Compound  Space group  Functional  Volume per atom [Å^3/atom]
Ti$_3$C$_2$N  P4/nmm  r²SCAN  9.9